DFT results

crystal  space group  theory  remark  highest Γ-point phonon frequency [1/cm]
Ag2HgPbTe4  #121  PBEsol  without LO-TO splitting  147